DFT results

compound, space group, system, method, remark, result
a-SiC:H with 42 at.% H (modeled as Si40C44H60), -, "reaction Si-H + H2O → Si-OH + H2 of one molecule with one Si-H bond, single 1.48 Å bond chosen as typical, d(Si–H) = 1.48 Å and d(Si–C) = 1.85, 1.87, 1.89 Å at the attacked Si, leaving H coordinated to 1 Si", transition-state theory on r2SCAN+rVV10, not checked against measurements; the glass is a bond-switching model; no tunnelling or back reaction, "log10 of the prefactor in s⁻¹ (including the zero-point term, 25 °C) 13.0; log10 of the rate constant in s⁻¹ (once the molecule is beside the bond, 400 °C) -4.5; log10 of the rate per bond in s⁻¹ (in equilibrium with the gas at 1 bar, 400 °C) -9.1; log10 of the prefactor in s⁻¹ (including the zero-point term, 400 °C) 12.2; log10 of the rate constant in s⁻¹ (once the molecule is beside the bond, 900 °C) 2.3; log10 of the rate per bond in s⁻¹ (in equilibrium with the gas at 1 bar, 900 °C) -2.9"
hexagonal aluminum nitride (AlN), No. 186, "N primary knock-on atom (PKA), wurtzite (B4), 4-fold coordinated by Al, 192-atom box at 0 K, initial momentum tilted about 3° from [10-10] and 59° from the bond vector toward a neighbor, with the Al atom 3.6 Å ahead lying 0.5 Å off the recoil axis", r2SCAN molecular dynamics, not checked against measurements; from the kinematics of one head-on collision with a free atom, minimum H ion energy to give the threshold recoil (for any lasting damage) 59.9 eV; minimum He ion energy to give the threshold recoil (for any lasting damage) 21.7 eV; minimum B ion energy to give the threshold recoil (for any lasting damage) 15.3 eV; minimum F ion energy to give the threshold recoil (for any lasting damage) 15.4 eV; minimum Ar ion energy to give the threshold recoil (for any lasting damage) 19.5 eV; minimum As ion energy to give the threshold recoil (for any lasting damage) 28.3 eV
monoclinic HfO2, No. 14, "Ru_i, μ_tot(q = -1) = 1 μB, μ_tot(q = -2) = 0 μB", DFT-HSE06, one charge is never the lowest (negative U); such values missed their lab check, "relaxation energy (charge -1, from the geometry of charge -2) 0.98 eV; Huang Rhys factor (charge -1, from the geometry of charge -2) 27; effective phonon energy (charge -1, along the -1/-2 configuration coordinate) 29 meV; relaxation energy (charge -2, from the geometry of charge -1) 0.95 eV; Huang Rhys factor (charge -2, from the geometry of charge -1) 27; effective phonon energy (charge -2, along the -1/-2 configuration coordinate) 29 meV"
oxygen interstitial in a TiN(001)/amorphous HfO2/TiN(001) sandwich with 5.2 additional oxygen atoms per nm², -, "1.8 Å from the outermost electrode layer at interface 2, areal density 8.6×10¹³ cm⁻²", DFT-HSE06, one site in one model; the defect moves or rebonds away from this site, number of Bader electrons that the electrode gains from the defect -0.95; Bader charge of the O atom -1.24 e
ZnS, F-43m, "perfect 60° dislocation, Burgers vector 1/2⟨110⟩, line along ⟨110⟩, glide plane (111), core structure: glide set, with a 5/7 ring and a single period, dipole array with cores 19 Å apart", DFT-r2SCAN, not checked against measurements, shortest Zn-S bond (at the S core) 2.26 Å; longest Zn-S bond (at the S core) 2.47 Å; S-S bond length (at the S core) 2.11 Å
ZrCl4 on bare h-La2O3(0001), -, "undissociated, 0.83 molecules/nm²", HSE06-D3//r2SCAN+rVV10, not checked against measurements, adsorption energy (negative if bound) -3.39 eV
"SiH3-SiH3 + NH3 reaction in water (Si–Si cleavage, cluster model of Si)", -, "microsolvated by 3 additional H2O, c(etchant) = 1 mol/L, direct path without an adduct", r2SCAN-D4/SMD//B3LYP-D4, this method missed its lab check, "Gibbs energy barrier at 25 °C (largest rise from the reactants or any minimum reached first) 148.6 kJ/mol; log10 of the Eyring rate per bond in s⁻¹ (25 °C, 1 mol/L of etchant) -13.2"
cubic BN, -, Ru_B, DD-RSH-CAM, -, "distance from the Ru atom to its nearest neighbour, N (charge -1) 1.87 Å; displacement of the Ru atom from the lattice site (charge -1) 0.05 Å; distance from the Ru atom to its nearest neighbour, N (charge -2) 1.91 Å; displacement of the Ru atom from the lattice site (charge -2) 0.01 Å"
V_O defect in the interface region of a-Al2O3 on a-InGa3Zn2O8, -, "1.9 Å into the amorphous Al2O3 from interface 2, total charge +1, reaction: H in the O vacancy → the vacancy + H on a nearby anion", DFT-r2SCAN, one path at one site in one model; only H's modes are counted; not checked against measurements, zero-point correction to the forward barrier (with hydrogen) -0.072 eV; zero-point correction to the forward barrier (with deuterium) -0.051 eV; zero-point correction to the reverse barrier (with hydrogen) -0.178 eV; zero-point correction to the reverse barrier (with deuterium) -0.126 eV; zero-point correction to the reaction energy (with hydrogen) 0.106 eV; zero-point correction to the reaction energy (with deuterium) 0.075 eV
Ni in place of one Cu atom in the top plane of the Cu(111) surface, -, -, rev-vdW-DF2, this method missed its lab check on pure metals, "substitution energy (Ni taken from ferromagnetic solid Ni, Cu returned to solid Cu) 0.19 eV; segregation energy (from the like site 4.1 Å deep, negative if this site is favored) 0.26 eV"
monoclinic ordered Sc0.125Al0.875N, No. 8, "La_Al, chemically ordered alloy, host site 2a with 4-fold N coordination, d_avg = 1.91 Å, in the growth limit that most favors the defect, μ_La = -0.42 eV and μ_Al = -0.59 eV vs. the elements", r2SCAN with HSE06 band edges, the host itself is unstable; the chemical potentials are unsure; not converged with the cell's size; not checked against measurements, formation energy with Fermi level at valence band top (charge 0) 2.33 eV; formation energy with Fermi level at valence band top (charge -1) 7.62 eV; formation energy with Fermi level at valence band top (charge -2) 13.26 eV; formation energy with Fermi level in mid gap 2.33 eV
alpha-OSn, No. 129, "Sr_Sn, under the most favourable growth conditions for the dopant, Δμ_Sr = -4.01 eV and Δμ_Sn = 0 eV relative to the elemental phases", r2SCAN+rVV10 with HSE06 band edges, an unsure finite-size correction; not checked against measurements, formation energy with Fermi level at valence band top (charge 0) 0.88 eV; formation energy with Fermi level in mid gap 0.88 eV